Computed values

crystal; symmetry; system; theory; remark; result
Mn3Al9Si; P63/mmc; dilute Mo solute; r2SCAN; "it replaces Mn; with a chemical potential of -1.02 eV for the replaced atom"; enthalpy of solution from the pure element -0.61 eV
zinc-blende SiGe; #216; Ga_Si–H_i, an ordered alloy; HSE06; -; "complex binding energy (positive = bound) for Fermi level at the valence band maximum 0.77 eV; complex binding energy (positive = bound) for Fermi level in the middle of the gap 0.66 eV; complex binding energy (positive = bound) for Fermi level at the conduction band minimum -0.34 eV; complex binding energy (positive = bound) for neutral defects 1.57 eV"
cubic Ca3AsN (100) surface; -; terminated by half a plane of Ca2N over CaAs; r2SCAN; -; N surface-atom displacement along the outward normal, referenced to the slab center -0.15 angstrom
Zr8CN2 (100) surface; #12; terminated by Zr over Zr3N; r2SCAN; -; vacuum work function 3.45 eV